Calculated properties

Task: estimate the r²SCAN result for C6H5NO3 (space group P21/m) (under 1 GPa pressure).
Answer: mean electron effective mass 1.95 m_e

Task: estimate the r²SCAN+D4 result for ordered Ga0.2Al0.8As0.4Sb0.6 (space group I-4m2) (ε_biax = -1.5% in the (001) plane, all other strains zero) (remark: doubtful).
Answer: mean electron effective mass 0.29 m_e

Task: estimate the WC result for Cs2TlCl5 (space group I4mm) (+1.5% axial strain along [110] at fixed cross-section).
Answer: mean electron effective mass 0.75 m_e

Task: estimate the r²SCAN+rVV10 result for CSe (space group Pnma).
Answer: mean electron effective mass 1.02 m_e

Task: estimate the PBEsol result for Pb3O4 (space group Pbam).
Answer: mean electron effective mass 0.57 m_e

Q: What does rVV10 give for C2H6Br5SeTa (space group Cmc21) (remark: doubtful)?
A: The mean electron effective mass is 3.84 m_e.

Q: What does PBEsol give for CaCdZn2O4 (space group P3m1)?
A: The mean electron effective mass is 0.24 m_e.

Task: estimate the r²SCAN+D3(BJ) result for thiourea (CH4N2S) (space group Pnma) (-1.2% uniaxial strain along [001]).
Answer: mean electron effective mass 1.48 m_e

Q: What does HLE16 give for LuBiC3N6 (space group R3) (ε_biax = +2% in the (0001) plane, all other strains zero)?
A: The mean electron effective mass is 1.40 m_e.

Q: What does r²SCAN give for Ti2Pd2GaSb (space group Ama2) (remark: doubtful)?
A: The mean electron effective mass is 1.13 m_e.

Task: estimate the SCAN result for PbBiSbB2O7 (space group R3) (in the unit cell of BaBiSbB2O7).
Answer: mean electron effective mass 0.62 m_e

Task: estimate the HSE06+D3(BJ) result for C4Cl3CoO4Ge (space group R3) (at 0.5 GPa).
Answer: mean electron effective mass 2.18 m_e